Simulation summary

We ran DFT (PBEsol) on the (201) surface of Zr5N2 in C2/c and found that its work function is 3.03 eV. We ran r2SCAN meta-GGA on the (112) surface of Er2Os in Pnma and found that its work function is 3.35 eV. When the (301) surface of Ni8Zn in I4/mmm is calculated with r2SCAN meta-GGA, the work function is 4.88 eV. When the (001) face of PbMoTi2 in P4/mmm is calculated with r2SCAN meta-GGA, the work function is 4.40 eV. When the (1-11) face of Cu2Te2Se in P-1 is calculated with r2SCAN meta-GGA, the work function is 4.87 eV. When the (331) face of Heusler InPd2Lu is calculated with r2SCAN meta-GGA, the work function is 4.02 eV. When the (10-12) surface of Sc3SiN2 in P63/mmc is calculated with DFT (PBEsol), the work function is 3.09 eV. We ran r2SCAN meta-GGA on the (103) face of IrYGe2 in Immm and found that its work function is 3.98 eV.